First-principles data

At the HSE level, the (001) facet of SrRuPb₂O₆ (space group P2₁/c) (12.4 Å film) shows a work function of 4.1 eV.